DFT results

Crystal & Space group & Theory & Result \\
\hline
Zr$_3$La$_5$N$_8$ & R-3m & r²SCAN & ΔH$_f$ -1.65 eV per atom \\
MgO & Fm-3m & DD-RSH-CAM & calculated lowest direct band-to-band transition energy minus band gap in DD-RSH-CAM 0.00 eV \\